α-cristobalite SiO2(101) with 4.9 single silanols per nm², Al atom (bonded to 3 C, and to O of the surface) of intact adsorbed Al(tBu)3, coverage 0.61 per nm² by HSE06 ΔSCF on r2SCAN+rVV10 geometries (remark: not checked against measurements) -> core-level Al 2p3/2 binding-energy shift (relative to Al bonded to 3 C in gaseous Al(tBu)3) -1.11 eV